At the GGA-PBE level, Lu2TaNbO8 (P2) (remark: doubtful: it includes the strain energy of another functional's geometry) shows a heat of formation of -3.1 eV atom⁻¹.
At the GGA-PBEsol level, the (001) surface of ZrTiO4 (C2/m) (14.5 Å film) shows an E_surf of 0.9 J m⁻².